DFT results

GeS, neutral vacancy on the S sublattice (V_S) in a sheet, 32-site supercell, μ_Ge at the Ge-rich limit by PBE => E_f 1.6 eV